DFT results

Crystal	Space group	Case	Method	Remark	Ionization energy [eV]
LaSi₂TaO₈	I-4m2	(100)-oriented surface, 10.3 Å slab	PBEsol	-	6.99
ordered InP₀.₅Sb₀.₅	P3m1	(11-20)-oriented surface, 4.4 Å slab	PBEsol	-	5.25
B₃N₂As	Imm2	(100)-oriented surface, 7.1 Å slab	PBE	-	5.64
Mg₂CaCl₆	-	ultrathin sheet	HSE06	-	9.20
Ga₂AlP₃	-	slab model of the (010) surface, ~12 Å slab cut parallel to {110} of the cubic parent structure, with As occupying the outermost P sites	PBE	-	5.26
Sb₂SeTe₂	-	ultrathin sheet	PBE+D3(BJ)	doubtful	4.84
MoSSe	P6₃mc	ultrathin sheet, N = 3 layers	optB88-vdW	doubtful	4.12
InGa4P5	Imm2	(100) surface, 7.9 Å film	HSE06@PBE	-	5.78